formula & case & theory & remark & estimated outward kinetic energy E_k retained by H2O after ejection by a recoil of 1.122 eV [eV] \\
\hline
rearranged form of amorphous InGaZnO4 with OH, then modified (added HCl: 5.2 per nm²) & recoil ejection of H2O from the surface, kick along the outward normal to the group H2O as a whole, which has no covalent bonds to the surface and whose O lies 1.08 Å below the highest atom, 1.16 nm² cell at 0 K & r²SCAN molecular dynamics & not checked against measurements; may be off, as the trajectory didn't conserve energy well; a learned potential made the glass & 0.00 \\